Relaxed structures from a DFT study of these cases:
- an O vacancy with added 2 H near the interface of orthorhombic Hf0.5Zr0.5O2(100) on amorphous SiO2
- an O vacancy near the interface of orthorhombic Hf0.5Zr0.5O2(100) on amorphous SiO2

They can include metastable forms and reference structures, such as a clean host or a free molecule. Learned potentials proposed many of the starting structures, and made any amorphous part.

A periodic cell (H2Hf25O173Si37Zr25, charge +4), relaxed in r2SCAN:
262
Lattice="11.3069 0 0 0.0483 11.343 0 0 0 25.8547" pbc="T T T"
O 6.694 1.127 0.165
O 2.83 6.062 0.158
O 4.917 7.708 0.171
O 9.266 1.927 0.301
O 0.269 6.793 0.305
O 7.229 8.863 0.283
O 2.415 10.953 0.327
O 4.842 4.139 0.51
Hf 1.044 4.978 0.824
Zr 2.445 1.868 0.885
Zr 9.101 4.144 0.925
Hf 3.524 9.316 0.936
Zr 11.27 8.656 1.098
Zr 4.621 5.935 1.227
Zr 6.823 10.745 1.233
Hf 10.47 0.657 1.394
Hf 5.921 2.796 1.397
Hf 8.228 7.434 1.408
O 8.791 10.755 1.735
O 4.252 1.613 1.795
O 10.91 3.713 1.813
O 1.846 8.477 1.837
O 6.526 6.284 2
O 2.036 3.458 2.424
O 5.38 10.129 2.444
O 0.935 1.136 2.453
O 7.691 3.375 2.49
O 9.938 7.959 2.522
O 8.884 5.641 2.583
O 4.199 7.963 2.61
O 11.064 10.273 2.636
O 3.301 5.644 2.688
O 6.504 1.067 2.752
O 0.742 6.122 2.916
O 7.521 8.658 3.041
O 3.025 10.748 3.032
O 9.782 1.63 3.122
O 5.307 3.976 3.17
Zr 2.409 7.4 3.509
Zr 4.599 0.531 3.601
Zr 0.252 2.873 3.592
Zr 7.058 5.127 3.653
Zr 9.302 9.765 3.655
Hf 3.371 4.058 3.914
Hf 10.351 6.307 3.943
Hf 5.659 8.641 3.93
Hf 1.261 10.93 3.943
Hf 7.954 1.837 4.024
O 3.476 1.991 4.465
O 10.319 4.251 4.524
O 1.23 8.817 4.46
O 8.108 11.121 4.536
O 5.881 6.514 4.8
O 0.513 1.321 5.043
O 9.634 8.135 5.003
O 2.742 5.867 5.118
O 5.103 10.355 5.059
O 1.688 3.594 5.243
O 7.256 3.602 5.165
O 8.489 5.862 5.213
O 3.869 8.189 5.152
O 10.732 10.416 5.248
O 6.202 1.3 5.344
O 0.166 6.54 5.705
O 6.964 8.812 5.743
O 2.467 11.095 5.721
O 9.154 2.045 5.796
O 4.593 4.221 5.853
Zr 4.348 6.524 6.18
Zr 0.144 8.668 6.232
Zr 2.322 1.813 6.287
Zr 9.094 4.098 6.297
Zr 6.889 10.897 6.285
Hf 8.311 7.507 6.424
Hf 10.403 0.648 6.595
H 3.98 4.159 6.606
Hf 3.677 9.755 6.615
Hf 5.996 2.781 6.743
Hf 1.298 5.152 6.662
O 1.988 8.54 7.093
O 4.17 1.758 7.223
O 10.887 4.066 7.226
O 8.71 10.763 7.172
O 0.849 1.154 7.61
O 9.937 7.958 7.611
O 3.128 5.644 7.665
O 5.467 10.238 7.732
O 7.696 3.424 7.836
O 8.42 5.855 7.818
O 4.329 7.968 7.755
O 11.11 10.242 7.81
O 1.989 3.408 7.94
O 6.581 1.164 7.993
O 7.511 8.437 8.317
O 9.81 1.691 8.443
O 5.252 4.008 8.365
O 0.742 6.278 8.356
O 3.109 10.816 8.381
Zr 2.489 7.439 8.871
Zr 9.359 9.806 8.901
Zr 4.789 0.666 9.028
Zr 0.195 2.875 8.991
H 7.808 7.808 8.992
Zr 6.918 5.065 9.145
Hf 10.191 6.382 9.187
Hf 1.27 10.855 9.175
Hf 5.586 8.774 9.339
Hf 8.022 1.877 9.432
Hf 3.407 4.032 9.397
O 5.763 6.633 9.515
O 1.21 8.778 9.616
O 10.257 4.345 9.806
O 3.565 1.994 10.031
O 8.303 11.234 9.958
O 0.664 1.232 10.14
O 2.733 5.825 10.248
O 9.571 8.152 10.171
O 3.896 8.187 10.433
O 10.757 10.393 10.379
O 5.074 10.489 10.361
O 7.342 3.645 10.528
O 8.433 5.955 10.458
O 6.226 1.423 10.649
O 1.624 3.561 10.638
O 7.006 8.931 10.86
O 4.768 4.349 10.987
O 11.298 6.545 10.989
O 2.244 10.841 11.13
O 9.224 2.185 11.191
Zr 4.441 6.42 11.44
Zr 0.191 8.659 11.468
Zr 2.204 1.546 11.581
Zr 9.08 4.281 11.604
Hf 10.065 0.396 11.746
Zr 6.76 10.927 11.745
Hf 1.248 5.29 11.883
Hf 8.258 7.576 11.861
O 6.377 6.431 12.104
Hf 5.923 3.028 12.19
O 1.907 8.217 12.223
Hf 3.385 9.582 12.387
O 10.909 3.996 12.533
O 8.503 11.079 12.595
O 0.315 1.482 12.653
O 3.055 5.805 12.837
O 9.918 8.195 12.86
O 3.519 0.886 12.97
O 8.767 5.84 13.033
O 11.033 10.306 12.967
O 4.612 7.807 13.115
O 6.122 1.256 13.175
O 5.242 10.362 13.177
O 1.917 3.275 13.289
O 7.454 3.841 13.269
Si 0.307 2.874 13.467
O 4.51 3.401 13.545
Si 6.097 7.298 13.537
O 7.28 8.354 13.473
O 0.844 5.882 13.773
Si 4.844 0.483 13.857
Si 10.369 9.256 14.051
Si 7.794 5.196 14.206
O 2.684 9.873 14.183
Si 2.324 6.129 14.348
Si 3.174 3.495 14.43
O 6.454 6.085 14.58
O 0.346 8.645 14.791
O 11.015 2.683 14.892
O 9.226 9.585 15.128
O 2.919 4.885 15.19
O 2.613 7.456 15.183
Si 1.889 8.913 15.216
O 4.785 0.67 15.46
O 2.871 2.313 15.479
O 8.654 5.013 15.532
O 0.36 0.274 15.963
Si 11.046 1.74 16.225
Si 4.106 1.831 16.42
O 9.523 7.357 16.445
O 5.035 3.172 16.538
O 9.493 1.54 16.603
Si 9.214 8.943 16.651
O 1.792 9.538 16.705
Si 9.416 5.779 16.771
O 10.804 4.99 17.033
Si 0.556 10.493 17.156
O 0.541 2.612 17.317
O 7.484 3.078 17.281
O 7.79 9.158 17.428
O 10.467 9.676 17.388
Si 6.04 3.601 17.752
O 3.669 1.394 17.909
Si 8.668 2.161 17.851
Si 11.071 3.794 18.12
O 6.116 5.175 18.144
O 8.659 5.588 18.162
O 0.883 11.324 18.497
O 8.017 0.951 18.681
O 9.714 3.084 18.687
Si 7.069 8.931 18.904
O 5.561 2.767 19.047
Si 7.34 5.827 19.031
O 5.452 9.082 19.172
O 0.651 4.321 19.331
O 7.302 7.399 19.309
Si 4.263 1.863 19.369
O 1.219 6.916 19.678
O 7.785 9.97 19.915
Si 8.426 0.081 19.975
Si 0.297 10.97 19.964
O 10.056 11.297 20.044
O 0.517 9.395 20.117
O 4.74 0.56 20.167
O 3.289 2.68 20.393
O 7.474 5.075 20.448
Si 1.122 5.446 20.354
O 3.058 8.73 20.378
Si 1.524 8.244 20.561
Si 4.663 8.8 20.581
O 2.589 5.128 20.927
O 0.985 0.488 21.099
O 5.06 4.429 21.159
O 7.981 0.901 21.274
O 5.168 7.444 21.327
Si 3.56 3.951 21.392
Si 4.689 0.155 21.735
Si 6.556 4.632 21.693
O 0.137 5.522 21.651
O 5.021 9.921 21.705
O 1.094 7.926 22.107
O 7.143 3.259 22.286
O 3.26 0.444 22.384
Si 7.216 1.663 22.428
Si 1.688 0.685 22.511
O 5.754 1.005 22.608
Si 0.415 6.622 22.8
O 6.46 5.771 22.856
Si 5.445 7.034 22.861
O 3.403 3.715 23.008
O 1.402 2.157 23.137
O 4.058 6.72 23.645
O 1.195 10.961 23.632
O 10.36 6.804 23.66
O 6.174 8.233 23.723
O 8.089 1.44 23.794
O 1.546 6.189 23.882
Si 2.529 2.88 24.07
Si 2.776 6.956 24.613
O 3.335 1.782 24.949
O 2.596 8.492 25.134
Si 10.128 6.481 25.23
Si 5.888 8.719 25.205
Si 1.105 11.159 25.203
Si 7.896 1.954 25.271
O 1.874 3.61 25.44
O 10.622 4.81 25.477
O 5.207 10.144 25.617
O 7.401 3.45 25.687
O 0.586 1.282 25.773
O 8.594 5.938 25.841
O 9.636 8.036 25.831
O 11.142 10.346 25.848

A periodic cell (H2Hf25O173Si37Zr25, charge +3, net moment 1 μB), relaxed in r2SCAN:
262
Lattice="11.3069 0 0 0.0483 11.343 0 0 0 25.8547" pbc="T T T"
O 11.159 10.305 0.013
O 2.855 6.028 0.136
O 6.694 1.108 0.18
O 4.924 7.699 0.198
O 9.272 1.896 0.291
O 0.304 6.771 0.312
O 7.244 8.856 0.273
O 2.424 10.93 0.345
O 4.842 4.118 0.51
Zr 2.44 1.833 0.897
Zr 9.114 4.127 0.904
Hf 1.073 4.96 0.859
Hf 3.541 9.306 0.999
Zr 11.308 8.623 1.133
Zr 4.629 5.912 1.245
Zr 6.82 10.722 1.252
Hf 10.466 0.622 1.402
Hf 5.919 2.781 1.403
Hf 8.25 7.425 1.383
O 8.789 10.733 1.745
O 4.248 1.601 1.804
O 10.907 3.685 1.805
O 6.579 6.226 1.903
O 1.874 8.439 1.875
O 2.007 3.421 2.417
O 5.364 10.093 2.437
O 0.931 1.101 2.454
O 7.697 3.353 2.469
O 9.95 7.941 2.532
O 3.239 5.608 2.638
O 8.926 5.629 2.556
O 4.207 7.914 2.646
O 11.061 10.247 2.655
O 6.49 1.045 2.766
O 0.745 6.103 2.933
O 7.523 8.626 3.029
O 3.025 10.721 3.022
O 9.775 1.606 3.119
O 5.302 4 3.165
Zr 4.594 0.505 3.62
Zr 0.218 2.838 3.596
Zr 7.128 5.144 3.606
Zr 2.44 7.355 3.581
Zr 9.297 9.729 3.677
Hf 3.304 4.053 3.903
Hf 7.944 1.821 4.036
Hf 10.362 6.298 3.964
Hf 5.672 8.592 3.96
Hf 1.264 10.902 3.959
O 3.478 1.984 4.457
O 10.309 4.236 4.508
O 1.251 8.801 4.477
O 8.099 11.095 4.541
O 5.875 6.508 4.627
O 0.514 1.289 5.042
H 5.345 4.124 4.951
O 9.616 8.101 5.023
O 7.272 3.584 5.123
O 2.81 5.797 5.119
O 5.102 10.331 5.061
O 1.664 3.567 5.221
O 8.493 5.838 5.203
O 3.921 8.116 5.222
O 10.73 10.389 5.26
O 6.2 1.292 5.363
O 4.734 4.191 5.719
O 0.21 6.522 5.699
O 2.494 11.083 5.717
O 9.163 2.02 5.784
O 6.957 8.783 5.762
Zr 0.131 8.642 6.248
Zr 2.335 1.805 6.286
Zr 9.108 4.079 6.301
Zr 4.498 6.43 6.263
Zr 6.879 10.883 6.296
Hf 8.267 7.442 6.465
Hf 10.405 0.635 6.603
Hf 3.682 9.711 6.62
Hf 1.362 5.127 6.657
Hf 5.963 2.777 6.791
O 1.973 8.549 7.108
O 4.165 1.716 7.227
O 10.924 4.019 7.188
O 8.7 10.764 7.185
O 0.859 1.136 7.604
O 9.923 7.964 7.62
O 3.158 5.636 7.681
O 5.47 10.211 7.741
O 7.695 3.405 7.806
O 8.601 5.785 7.826
O 4.317 7.954 7.805
O 11.103 10.235 7.817
O 1.994 3.394 7.933
O 6.573 1.141 8.015
O 0.755 6.262 8.338
O 9.804 1.694 8.44
O 5.246 3.929 8.418
O 7.512 8.4 8.363
O 3.113 10.787 8.392
Zr 2.494 7.427 8.872
Zr 9.358 9.809 8.907
Zr 4.773 0.65 9.033
Zr 0.193 2.876 8.975
Zr 6.92 5.133 9.028
H 7.847 7.838 9.079
Hf 10.212 6.393 9.179
Hf 1.272 10.842 9.173
Hf 8.001 1.899 9.424
Hf 3.41 4.031 9.374
Hf 5.574 8.755 9.36
O 5.721 6.616 9.595
O 1.205 8.764 9.626
O 10.268 4.35 9.8
O 3.545 1.975 10.022
O 8.325 11.25 9.988
O 0.658 1.225 10.126
O 9.573 8.161 10.183
O 2.724 5.823 10.253
O 8.413 5.982 10.423
O 10.759 10.393 10.378
O 5.072 10.482 10.374
O 7.315 3.681 10.468
O 3.883 8.193 10.477
O 1.609 3.555 10.63
O 6.222 1.428 10.655
O 7.005 8.936 10.879
O 4.704 4.322 11.027
O 11.299 6.548 11
O 2.239 10.836 11.132
O 9.194 2.202 11.183
Zr 4.439 6.403 11.453
Zr 0.183 8.662 11.47
Zr 2.187 1.549 11.567
Zr 9.052 4.295 11.556
Hf 10.03 0.403 11.722
Zr 6.753 10.939 11.752
Hf 1.238 5.28 11.875
Hf 8.251 7.575 11.865
O 6.375 6.421 12.129
Hf 5.909 3.039 12.165
O 1.888 8.227 12.252
Hf 3.382 9.57 12.375
O 10.883 4.002 12.519
O 0.285 1.488 12.633
O 8.488 11.097 12.619
O 3.03 5.808 12.845
O 9.909 8.2 12.868
O 3.499 0.899 12.969
O 8.767 5.838 13.018
O 11.012 10.321 12.959
O 4.607 7.795 13.14
O 6.102 1.266 13.17
O 7.444 3.843 13.25
O 5.229 10.369 13.178
O 1.899 3.274 13.28
Si 0.282 2.879 13.445
O 7.277 8.348 13.489
O 4.508 3.4 13.561
Si 6.095 7.29 13.553
Si 4.824 0.493 13.848
O 0.817 5.875 13.774
Si 10.357 9.274 14.043
Si 7.797 5.189 14.188
O 2.691 9.873 14.187
Si 2.295 6.129 14.347
Si 3.158 3.498 14.418
O 6.468 6.079 14.599
O 0.33 8.674 14.799
O 11.009 2.689 14.88
O 9.214 9.595 15.127
O 2.893 4.883 15.19
O 2.579 7.452 15.194
Si 1.881 8.921 15.211
O 4.77 0.673 15.455
O 2.855 2.322 15.479
O 8.668 5.001 15.513
O 0.351 0.281 15.957
Si 11.044 1.751 16.21
Si 4.091 1.834 16.411
O 9.514 7.356 16.441
O 5.029 3.167 16.546
O 9.492 1.554 16.6
Si 9.208 8.945 16.641
O 1.784 9.548 16.707
Si 9.41 5.775 16.755
O 10.804 5.002 17.039
Si 0.545 10.5 17.15
O 0.541 2.621 17.305
O 7.481 3.073 17.3
O 7.785 9.155 17.423
O 10.456 9.68 17.387
Si 6.031 3.589 17.76
O 3.651 1.397 17.904
Si 8.677 2.164 17.856
Si 11.078 3.8 18.115
O 8.642 5.577 18.14
O 6.1 5.163 18.157
O 0.809 0 18.49
O 8.045 0.943 18.686
O 9.723 3.089 18.69
Si 7.072 8.924 18.898
Si 7.335 5.818 19.025
O 5.554 2.748 19.053
O 5.457 9.074 19.17
O 0.667 4.32 19.325
O 7.306 7.391 19.302
Si 4.248 1.85 19.365
O 1.258 6.906 19.671
O 7.788 9.96 19.911
Si 8.433 0.068 19.983
Si 0.302 10.959 19.962
O 0.542 9.383 20.07
O 10.06 11.268 20.083
O 4.71 0.535 20.152
O 3.287 2.665 20.403
O 7.475 5.072 20.445
Si 1.146 5.439 20.351
O 3.076 8.732 20.394
Si 1.542 8.24 20.551
Si 4.682 8.797 20.589
O 2.609 5.114 20.929
O 0.996 0.458 21.107
O 5.072 4.396 21.182
O 7.972 0.887 21.275
O 5.189 7.441 21.331
Si 3.566 3.93 21.409
O 0.156 5.525 21.642
Si 4.687 0.149 21.727
Si 6.57 4.625 21.7
O 5.056 9.922 21.704
O 1.083 7.939 22.089
O 7.181 3.259 22.287
O 3.26 0.407 22.389
Si 7.216 1.661 22.428
Si 1.69 0.656 22.526
O 5.736 1.037 22.579
Si 0.432 6.627 22.794
O 6.473 5.768 22.856
Si 5.458 7.031 22.869
O 3.395 3.695 23.02
O 1.405 2.132 23.141
O 4.07 6.725 23.644
O 1.199 10.931 23.644
O 10.38 6.793 23.659
O 6.18 8.228 23.735
O 8.069 1.408 23.798
O 1.571 6.203 23.862
Si 2.526 2.855 24.086
Si 2.791 6.957 24.623
O 3.331 1.749 24.952
Si 10.165 6.463 25.233
O 2.607 8.483 25.163
Si 5.886 8.709 25.221
Si 1.114 11.121 25.219
Si 7.894 1.928 25.278
O 1.877 3.583 25.454
O 10.657 4.795 25.479
O 5.21 10.134 25.628
O 7.407 3.429 25.673
O 0.585 1.247 25.773
O 8.625 5.924 25.813
O 9.675 8.017 25.837

A periodic cell (H2Hf25O173Si37Zr25, charge +3, net moment 1 μB), relaxed in r2SCAN:
262
Lattice="11.3069 0 0 0.0483 11.343 0 0 0 25.8547" pbc="T T T"
O 11.184 10.325 0.012
O 6.761 1.06 0.119
O 2.829 6.055 0.213
O 4.905 7.745 0.191
O 9.31 1.899 0.262
O 0.268 6.759 0.347
O 7.239 8.845 0.266
O 2.448 10.964 0.352
O 4.872 4.136 0.642
Hf 1.038 4.939 0.842
Zr 2.464 1.877 0.91
Zr 9.098 4.123 0.897
Hf 3.549 9.355 1.038
Zr 11.325 8.637 1.128
Zr 4.635 5.983 1.24
Hf 5.972 2.699 1.313
Zr 6.852 10.705 1.258
Hf 10.5 0.632 1.397
Hf 8.258 7.434 1.403
O 8.819 10.74 1.737
O 4.279 1.538 1.752
O 10.899 3.701 1.802
O 6.568 6.22 1.947
O 1.876 8.454 1.893
O 7.685 3.373 2.421
O 2.037 3.483 2.419
O 5.383 10.11 2.446
O 0.962 1.123 2.453
O 9.976 7.948 2.535
O 8.932 5.65 2.574
O 4.216 7.959 2.635
O 6.522 1.055 2.726
O 11.078 10.261 2.655
O 3.503 5.612 2.823
O 0.819 6.087 2.952
O 7.533 8.655 3.014
O 3.035 10.708 3.016
O 9.8 1.625 3.095
O 5.324 3.72 3.242
Zr 4.605 0.512 3.601
Zr 0.258 2.861 3.592
Zr 2.47 7.368 3.592
Zr 7.174 5.186 3.662
Zr 9.31 9.74 3.682
Hf 7.993 1.822 4.009
H 5.671 3.202 3.984
Hf 10.406 6.299 3.966
Hf 5.685 8.607 3.985
Hf 1.276 10.906 3.966
Hf 3.314 4.073 4.072
O 3.448 1.969 4.451
O 10.322 4.241 4.494
O 1.264 8.797 4.49
O 8.102 11.123 4.529
O 5.939 6.544 4.647
O 0.505 1.295 5.031
O 9.615 8.111 5.013
O 7.295 3.593 5.056
O 5.092 10.351 5.06
O 2.719 5.846 5.19
O 8.521 5.847 5.207
O 3.949 8.092 5.221
O 6.162 1.353 5.304
O 1.637 3.57 5.251
O 10.733 10.394 5.255
O 4.645 4.245 5.738
O 0.166 6.526 5.728
O 2.475 11.072 5.724
O 9.162 2.029 5.768
O 6.979 8.836 5.753
Zr 2.312 1.795 6.302
Zr 9.101 4.081 6.309
Zr 4.489 6.35 6.264
Zr 0.126 8.649 6.257
Zr 6.856 10.954 6.292
Hf 8.26 7.468 6.458
Hf 10.391 0.64 6.599
Hf 3.68 9.694 6.618
Hf 5.856 2.899 6.711
Hf 1.339 5.145 6.703
O 1.965 8.55 7.114
O 4.142 1.729 7.204
O 10.901 4.03 7.199
O 8.685 10.789 7.172
O 0.835 1.145 7.607
O 9.903 7.99 7.617
O 3.136 5.649 7.735
O 5.462 10.226 7.723
O 7.643 3.443 7.751
O 8.591 5.809 7.824
O 4.309 7.955 7.808
O 11.088 10.247 7.816
O 6.547 1.175 7.966
O 1.965 3.403 7.95
O 9.775 1.722 8.421
O 5.222 3.93 8.446
O 0.732 6.288 8.354
O 7.493 8.41 8.356
O 3.099 10.798 8.38
Zr 2.493 7.443 8.885
Zr 9.333 9.829 8.901
Zr 4.769 0.679 9.006
Zr 0.167 2.885 8.988
Zr 6.9 5.152 9.015
H 7.828 7.848 9.073
Hf 10.187 6.416 9.184
Hf 1.263 10.847 9.174
Hf 7.958 1.918 9.382
Hf 3.384 4.052 9.386
Hf 5.558 8.769 9.352
O 5.7 6.626 9.601
O 1.187 8.78 9.629
O 10.254 4.373 9.8
O 3.521 1.983 10.013
O 8.28 11.267 9.954
O 0.639 1.232 10.127
O 9.551 8.182 10.182
O 2.698 5.846 10.277
O 5.067 10.506 10.345
O 7.301 3.696 10.449
O 8.392 5.998 10.421
O 10.732 10.411 10.374
O 3.871 8.215 10.486
O 6.199 1.454 10.63
O 1.586 3.569 10.637
O 6.985 8.946 10.879
O 4.677 4.338 11.04
O 11.271 6.567 11.011
O 2.222 10.844 11.134
O 9.179 2.216 11.155
Zr 9.037 4.304 11.546
Zr 4.422 6.42 11.463
Zr 0.161 8.68 11.47
Zr 2.176 1.561 11.562
Hf 10.02 0.427 11.716
Zr 6.735 10.959 11.723
Hf 1.218 5.301 11.881
Hf 8.231 7.588 11.867
O 6.358 6.431 12.135
Hf 5.893 3.058 12.155
O 1.865 8.239 12.256
Hf 3.36 9.581 12.384
O 10.865 4.012 12.521
O 0.272 1.502 12.635
O 8.472 11.111 12.592
O 3.014 5.821 12.855
O 9.89 8.216 12.87
O 3.482 0.908 12.968
O 8.754 5.848 13.014
O 10.992 10.339 12.962
O 6.088 1.277 13.146
O 7.431 3.853 13.242
O 4.592 7.805 13.152
O 5.214 10.381 13.16
O 1.895 3.286 13.272
Si 0.279 2.896 13.443
O 7.264 8.354 13.497
O 4.502 3.405 13.567
Si 6.081 7.298 13.56
Si 4.816 0.504 13.834
O 0.8 5.88 13.785
Si 10.338 9.289 14.044
Si 7.786 5.198 14.184
O 2.676 9.879 14.198
Si 3.148 3.504 14.417
Si 2.279 6.132 14.357
O 6.456 6.084 14.602
O 0.312 8.688 14.801
O 11.043 2.712 14.892
O 9.197 9.603 15.134
O 2.88 4.885 15.195
O 2.559 7.456 15.204
Si 1.863 8.925 15.218
O 4.772 0.689 15.442
O 2.845 2.325 15.477
O 8.657 5.009 15.511
O 0.35 0.288 15.975
Si 11.051 1.763 16.212
Si 4.086 1.84 16.403
O 9.508 7.36 16.445
O 5.01 3.183 16.548
O 9.488 1.581 16.561
Si 9.194 8.947 16.645
O 1.766 9.544 16.717
Si 9.397 5.779 16.756
O 10.786 4.997 17.045
Si 0.532 10.5 17.161
O 0.53 2.62 17.331
O 7.465 3.08 17.277
O 7.769 9.144 17.432
O 10.437 9.688 17.395
Si 8.66 2.163 17.82
Si 6.022 3.598 17.755
O 3.658 1.389 17.897
Si 11.05 3.798 18.126
O 8.63 5.588 18.145
O 6.093 5.167 18.169
O 0.851 11.324 18.511
O 8.039 0.913 18.616
O 9.691 3.08 18.683
Si 7.054 8.922 18.907
O 5.56 2.745 19.047
Si 7.328 5.822 19.038
O 5.436 9.062 19.179
O 7.294 7.393 19.329
Si 4.254 1.848 19.356
O 0.615 4.323 19.352
O 1.21 6.911 19.691
Si 8.412 0.082 19.946
O 7.763 9.973 19.911
Si 0.278 10.96 19.979
O 0.493 9.383 20.122
O 10.037 11.288 20.085
O 4.725 0.542 20.154
O 3.285 2.667 20.385
Si 1.118 5.441 20.367
O 3.041 8.744 20.377
O 7.472 5.077 20.461
Si 1.513 8.243 20.568
Si 4.645 8.795 20.589
O 2.595 5.117 20.907
O 0.977 0.464 21.118
O 7.933 0.958 21.194
O 5.06 4.412 21.156
O 5.12 7.436 21.35
Si 3.558 3.937 21.385
Si 4.689 0.152 21.726
Si 6.548 4.638 21.705
O 0.16 5.516 21.682
O 5.022 9.918 21.704
O 1.102 7.927 22.117
O 7.139 3.272 22.315
O 3.264 0.442 22.378
Si 7.214 1.673 22.404
Si 1.691 0.669 22.525
O 5.754 1.009 22.592
Si 0.433 6.626 22.826
O 6.433 5.778 22.864
Si 5.415 7.038 22.887
O 3.394 3.708 22.998
O 1.407 2.143 23.144
O 1.224 10.941 23.649
O 8.126 1.4 23.736
O 4.047 6.726 23.702
O 10.373 6.812 23.673
O 6.149 8.246 23.727
O 1.554 6.206 23.919
Si 2.535 2.871 24.075
Si 2.765 6.978 24.678
O 3.362 1.795 24.955
Si 7.953 1.901 25.223
Si 10.145 6.47 25.243
O 2.566 8.503 25.203
Si 5.879 8.74 25.213
Si 1.144 11.142 25.223
O 1.882 3.61 25.433
O 10.63 4.793 25.456
O 7.422 3.393 25.615
O 5.219 10.164 25.636
O 0.616 1.27 25.774
O 8.606 5.929 25.83
O 9.665 8.029 25.846
